r2SCAN predicts that NpRhGa5 [P4/mmm] has a largest atomic moment of 3.47 μB, a magnetisation of 0.00 T, a size of the spin polarisation at Fermi level of 0.00 % and a lead of parallel spins over the best other order of -71 meV per magnetic atom. Experiment gives it an ordered moment of 0.6 μB (single crystal, for Np, along [110], just below the first-order transition TN2, neutron diffraction).

r2SCAN gives the (112) surface of TaPd6Ag [P4/mmm] a surface energy of 1.65 J/m².

the study of adsorption in HSE06+D4 (starting from r2SCAN's structures) predicts that the C2 Nb1 Ti2(10-1) surface [C2/c, #15] has an adsorption energy of Cl by HSE06+D4 of -2.97 eV.

r2SCAN gives N2 Ti4 Zr1 [R-3m, #166] (remark: the magnetic order is undecided) a net magnetic moment of 0.00 μB per atom.

PBEsol predicts that the Ir1 Sn1 Zr1(30-32) surface [P-62m, #189] has a surface energy of 1.60 J/m².

r2SCAN gives the (010) surface of LaGe [Cmcm] a work function of 1.99 eV.

r2SCAN+rVV10 gives the (0001) surface of ScTe2 [P-3m1] a work function of 5.99 eV.

r2SCAN predicts that KGeSb [P63mc] has a formation energy of -0.34 eV per atom.

r2SCAN+rVV10 gives the Hf1 Ni3(001) surface [Pmmn, #59] (without spin polarization) a surface energy of 2.58 J/m².

r2SCAN predicts that Zr2CuAl5 [Pbam] has a formation energy of -0.53 eV per atom.

r2SCAN gives Ga2 Ge1 Te1 [I-42d, #122] a formation energy of -0.24 eV per atom.

r2SCAN gives Ca1 P2 Sr2 [Cmc21, #36] a density of 3.06 g/cm³, an energy above competing phases of 21 meV/atom and a cohesive energy of 3.78 eV/atom.

r2SCAN gives La36 O72 Sb1 W5 [P-1, #2] (remark: the magnetic order is undecided) a net magnetic moment of 0.01 μB per atom.

r2SCAN predicts that Hf1 Zr1 [P4/mmm, #123] (remark: 31% if the elements aren't told apart) has a share of the equilibrium shape on its main form of face of 22 %.

r2SCAN gives Mn4FeSn3 [P-31m] a formation energy of 0.07 eV per atom.

r2SCAN predicts that the (221) surface of beta-Ta [P42/mnm] has a surface energy of 2.85 J/m². Measurements on Ta (Im-3m) find a mean surface energy of 2.5 J/m² (solid-vapor, at the melting point).